Calculated properties

[r²SCAN + a Boltzmann size-effect model] L12 Zr3Al, (001) top surface, current along [100], single crystal with fully diffuse surfaces (remark: not checked against measurements; its bulk resistivity comes from a calculation that missed its lab check): square-wire resistivity at 295 K (5 nm wide) = 66.3 μΩ cm, square-wire resistivity at 295 K (10 nm wide) = 50.0 μΩ cm, square-wire resistivity at 295 K (20 nm wide) = 42.4 μΩ cm
[r²SCAN + a Boltzmann size-effect model] LuNi2Ge2 (I4/mmm), (101) top surface, current along [010], single crystal with fully diffuse surfaces (remark: not checked against measurements; its bulk resistivity comes from a calculation that missed its lab check): square-wire resistivity at 295 K (5 nm wide) = 59.4 μΩ cm, square-wire resistivity at 295 K (10 nm wide) = 44.9 μΩ cm, square-wire resistivity at 295 K (20 nm wide) = 37.4 μΩ cm
[PBEsol + a Boltzmann size-effect model] Al2NiSc (Cmcm), averaged over orientations, single crystal with fully diffuse surfaces (remark: not checked against measurements; its bulk resistivity comes from a calculation that missed its lab check): square-wire resistivity at 295 K (5 nm wide) = 57.3 μΩ cm, square-wire resistivity at 295 K (10 nm wide) = 38.6 μΩ cm, square-wire resistivity at 295 K (20 nm wide) = 29.2 μΩ cm, square-wire resistivity at 295 K (50 nm wide) = 23.8 μΩ cm
[r²SCAN + a Boltzmann size-effect model] Li2PdAl (F-43m), averaged over orientations, single crystal with fully diffuse surfaces (remark: not checked against measurements; its bulk resistivity comes from a calculation that missed its lab check): square-wire resistivity at 295 K (5 nm wide) = 23.4 μΩ cm, square-wire resistivity at 295 K (10 nm wide) = 15.3 μΩ cm, square-wire resistivity at 295 K (20 nm wide) = 11.3 μΩ cm, square-wire resistivity at 295 K (50 nm wide) = 8.88 μΩ cm
[r²SCAN + a Boltzmann size-effect model] C40 niobium disilicide, (0001) top surface, current in that plane and perpendicular to [11-20], single crystal with fully diffuse surfaces (remark: not checked against measurements; its bulk resistivity comes from a calculation that missed its lab check): square-wire resistivity at 295 K (5 nm wide) = 78.9 μΩ cm, square-wire resistivity at 295 K (10 nm wide) = 58.6 μΩ cm, square-wire resistivity at 295 K (20 nm wide) = 48.7 μΩ cm
[r²SCAN + a Boltzmann size-effect model] AuAl (P21/m), (111) top surface, current in that plane and perpendicular to [1-10], single crystal with fully diffuse surfaces (remark: not checked against measurements; its bulk resistivity comes from a calculation that missed its lab check): square-wire resistivity at 295 K (5 nm wide) = 27.2 μΩ cm, square-wire resistivity at 295 K (10 nm wide) = 18.2 μΩ cm, square-wire resistivity at 295 K (20 nm wide) = 13.6 μΩ cm
[r²SCAN + spin-orbit coupling + a Boltzmann size-effect model] purple plague (AuAl2), averaged over orientations, single crystal with fully diffuse surfaces (remark: not checked against measurements; its bulk resistivity comes from a calculation that missed its lab check): square-wire resistivity at 295 K (5 nm wide) = 29.3 μΩ cm, square-wire resistivity at 295 K (10 nm wide) = 18.1 μΩ cm, square-wire resistivity at 295 K (20 nm wide) = 12.3 μΩ cm, square-wire resistivity at 295 K (50 nm wide) = 8.88 μΩ cm
[r²SCAN + a Boltzmann size-effect model] FeB-type titanium monosilicide, (101) top surface, current in that plane and perpendicular to [010], single crystal with fully diffuse surfaces (remark: not checked against measurements; its bulk resistivity comes from a calculation that missed its lab check): square-wire resistivity at 295 K (5 nm wide) = 85.4 μΩ cm, square-wire resistivity at 295 K (10 nm wide) = 53.2 μΩ cm, square-wire resistivity at 295 K (20 nm wide) = 36.6 μΩ cm
[PBEsol + a Boltzmann size-effect model] FeB-type hafnium monosilicide, averaged over orientations, single crystal with fully diffuse surfaces (remark: not checked against measurements; its bulk resistivity comes from a calculation that missed its lab check): square-wire resistivity at 295 K (5 nm wide) = 76.6 μΩ cm, square-wire resistivity at 295 K (10 nm wide) = 47.1 μΩ cm, square-wire resistivity at 295 K (20 nm wide) = 32.0 μΩ cm, square-wire resistivity at 295 K (50 nm wide) = 22.9 μΩ cm
[r²SCAN + a Boltzmann size-effect model] ε-Au3In, (011) top surface, current along [100], single crystal with fully diffuse surfaces, with the a axis shorter than b (remark: not checked against measurements; its bulk resistivity comes from a calculation that missed its lab check): square-wire resistivity at 295 K (5 nm wide) = 26.6 μΩ cm, square-wire resistivity at 295 K (10 nm wide) = 17.4 μΩ cm, square-wire resistivity at 295 K (20 nm wide) = 13.0 μΩ cm
[r²SCAN + a Boltzmann size-effect model] PdBi (P63/mmc), (11-20) top surface, current along [0001], single crystal with fully diffuse surfaces (remark: not checked against measurements; its bulk resistivity comes from a calculation that missed its lab check): square-wire resistivity at 295 K (5 nm wide) = 43.1 μΩ cm, square-wire resistivity at 295 K (10 nm wide) = 27.8 μΩ cm, square-wire resistivity at 295 K (20 nm wide) = 19.8 μΩ cm
[r²SCAN + a Boltzmann size-effect model] SrAu5 (P6/mmm), (10-11) top surface, current in that plane and perpendicular to [-12-10], single crystal with fully diffuse surfaces (remark: not checked against measurements; its bulk resistivity comes from a calculation that missed its lab check): square-wire resistivity at 295 K (5 nm wide) = 46.6 μΩ cm, square-wire resistivity at 295 K (10 nm wide) = 30.6 μΩ cm, square-wire resistivity at 295 K (20 nm wide) = 22.9 μΩ cm